Simulation summary

Sc-doped wurtzite GaN with Sc on 16.7% of cation sites, (0001) growth plane, +2% biaxial strain, disorder represented by a single quasi-random Ga40Sc8N48 supercell by r2SCAN+rVV10 (remark: not checked against measurements) -> lattice constant a 3.300 Å, cell length c 5.117 Å
amorphous SiO2 with 4.1×10¹⁴ OH/cm², reaction O-H* + SiH3(NSi2H6) → O-SiH2(NSi2H6)* + H2 (first ligand exchange), 1.45 nm² surface cell by transition-state theory on ωB97M-V//r2SCAN+rVV10 (remark: r2SCAN+rVV10 missed its lab check on barriers; one patch of a glass that a learned potential made) -> log10 of the rate constant in s⁻¹ from the adsorbed state at 300 °C -2.4, log10 of the rate constant in s⁻¹ from the adsorbed state at 400 °C -0.4